Computed values

r²SCAN gives ordered KInSi₁.₅Ge₀.₅O₆ (P1) a mean distance from Si to its 4 nearest neighbours of 1.639 Å. r²SCAN gives LaTaN₂O (Pmc2₁) a mean electron effective mass of 0.57 m_e. PET-OMAD-S (machine-learned potential) predicts that Sc3TlC (Pm-3m) has a shear modulus (Hill average) of 81.30 GPa, a Young's modulus (Hill average) of 191.5 GPa, an elastic constant C11 of 212.8 GPa, an elastic constant C12 of 42.18 GPa, an elastic constant C44 of 78.75 GPa and a Poisson's ratio (Hill average) of 0.178. HSE06 gives InGa2Ge (R-3m) a volume of 20.9 Å³/atom. HSE06 gives Co₂HfGa (P4/mmm) (remark: without LO-TO splitting) a highest zone-center phonon frequency of 245 cm-1. LDA predicts that BaCa₂Br₆ (P-31m) has a volume of 33.8 Å³/atom. PBEsol predicts that Al3NPAs (P3m1) (+2% uniaxial strain along [1-100], other dimensions held) has an energy relative to the unstrained cell of 2.630 meV/atom and a uniaxial stress, positive in tension of 2.358 GPa. r2SCAN+SOC predicts that Al5P2AsSb2 (R3m) (-3% biaxial strain in the (0001) plane) has a theoretical band gap of 0.00 eV. r²SCAN gives ordered ZnSn₀.₂₅Ge₀.₇₅N₂ (P1) a hole mass (harmonic mean over directions) of 0.495 m_e, a highest zone-centre vibration of the computed cell of 760.7 cm⁻¹ and an energy of mixing from ZnGeN2 and ZnSnN2 in the Pna21 structure of 11.33 meV/atom. SevenNet-l3i5 (machine-learned potential) predicts that PtS (P4₂/m) (+1.5% biaxial strain in the (001) plane) (remark: without LO-TO splitting) has a highest zone-center phonon frequency of 414 cm-1. HSE06 gives LaAl₂SiSn (P3m1) a lowest optical phonon at the zone centre (negative if imaginary) of 89.26 cm⁻¹. PBEsol gives NbW₂Si₆ (C222) (remark: without LO-TO splitting) a highest zone-center phonon frequency of 429 cm-1. PBEsol gives ZrAuCu₄ (P6/mmm) a formation energy of -0.10 eV/atom. r²SCAN gives Y₃Au₂Ga (P4/mmm) (+0.75% uniaxial strain along [100]) a lattice constant c of 10.77 Å, a density of 8.777 g/cm³, a mean distance to the nearest neighbour of 3.093 Å, a shortest distance from Ga to its first shell of neighbours of 3.100 Å, a longest distance from Ga to its first shell of neighbours of 3.100 Å and a mean transverse strain of -0.253 %. BEEF-vdW gives BaMgO₂ (P3₁21) a formation energy of -2.70 eV/atom. PBEsol gives Ba₄PoTe₃ (Pm-3m) (+2.4% biaxial strain in the (001) plane, other dimensions held) an energy relative to the unstrained cell of 11.79 meV/atom and a mean in-plane stress, positive in tension of 1.727 GPa. r²SCAN predicts that Na₂CdSnS₃Se (Cm) has a volume of 27.6 Å³/atom. r2SCAN+rVV10 predicts that ZrAgCu (P-6m2) has a density of states within about 0.2 eV of the Fermi level of 0.639 states/eV per atom, a mean Fermi velocity of 4.735 10⁵ m/s, a Drude plasma energy (mean over directions) of 4.999 eV, a Drude plasma energy (in the basal plane) of 4.632 eV, a Drude plasma energy (along c) of 5.663 eV and a resistivity times mean free path, ρλ (mean over directions) of 10.59 10⁻¹⁶ Ω m². HSE06 gives ordered Mo₀.₅W₀.₅O₃ (P4/n) a density of 5.665 g/cm³, a mean distance to the nearest neighbour of 1.789 Å, a lattice constant a of 5.193 Å, a lattice constant c of 8.171 Å, a mean distance from W to its 5 nearest neighbours of 1.853 Å and a mean distance from Mo to its 5 nearest neighbours of 1.842 Å. HSE06 gives LiGaSTe (Cc) a volume of 24.6 Å³/atom. PBEsol predicts that ordered CaTe₀.₂₅Se₀.₇₅ (R-3m) (on the lattice of Sr4TeSe3) has a lowest optical phonon at the zone centre (negative if imaginary) of 48.46 cm⁻¹, a mean electronic relative permittivity of 5.809, a long-wavelength refractive index (mean over directions) of 2.410 and a birefringence (extraordinary less ordinary index) of -0.009. SevenNet-l3i5+D3(BJ) (machine-learned potential) gives Ca₂LaNbO₆ (C2/m) a bulk modulus of 128 GPa. r²SCAN gives Fe₃CoNi (Cmcm) a net magnetic moment of 2.17 μB/atom. MS1 predicts that FrAuSe (Cmcm) has a formation energy of -0.80 eV/atom. SevenNet-l3i5 (machine-learned potential) gives LiAgO₂ (C2/c) a volume of 12.8 Å³/atom. r2SCAN+D3(BJ) predicts that 1T-TaS2 (P-3m1) (-1.2% biaxial strain in the (0001) plane) has a strain normal to the (0001) plane of 0.518 %. PBEsol predicts that Sr₂Cu₂MgO₂S₂ (I4/mmm) has a formation energy of -1.79 eV/atom. TM gives ZrRuPdGa (I-4m2) a density of states within about 0.2 eV of the Fermi level of 0.299 states/eV per atom and a mean Fermi velocity of 6.306 10⁵ m/s. AM05 gives BaPtGaSn₂ (Fmm2) a density of states within about 0.4 eV of the Fermi level of 0.358 states/eV per atom. LDA gives KGaSe₂ (C2/c) (+2.4% biaxial strain in the (001) plane) a volume of 28.5 Å³/atom. MACE-MPA-0 (machine-learned potential) predicts that In₂BiSbS₆ (Pmn2₁) (+1.5% biaxial strain in the (100) plane, other dimensions held) (remark: without LO-TO splitting) has a highest zone-center phonon frequency of 332 cm-1. PBEsol predicts that LuCuSi (P6₃mc) (+3% biaxial strain in the (0001) plane) has a lowest optical phonon at the zone centre (negative if imaginary) of 99.70 cm⁻¹.